DFT results

* Si0.5Ge0.5(100)(2×1) surface with one hydrogen atom bonded to each end of every dimer, C atom (in C9H24HfN3; bonded to 2 H, N and C; one of 3 alike) of the adsorbed product of the step Si-H* + Hf(NEtMe)4 → Si-Hf(NEtMe)3* + HNEtMe, coverage 0.82 × 10¹⁴ cm⁻²: PBEsol ΔSCF on r2SCAN+rVV10 geometries (remark: its lab check passed, but had no case like this; one random arrangement of the alloy; the product may have lower forms) C 1s core-level binding energy (CLBE, from the surface's pre-adsorption vacuum level, aligned to one measured peak) 290.83 eV